DFT results

* a single Cu adatom at a close-packed step of Au(100): transition-state theory on RPBE with r2SCAN+rVV10's prefactor (remark: the same calculation in r2SCAN+rVV10 missed its lab check on barriers) rate per path of hopping along the step's foot (25 °C) 100000 s⁻¹, rate per path of hopping along the step's foot (100 °C) 3.5e+06 s⁻¹, rate per path of hopping along the step's foot (250 °C) 2e+08 s⁻¹, rate per path of hopping along the step's foot (400 °C) 1.9e+09 s⁻¹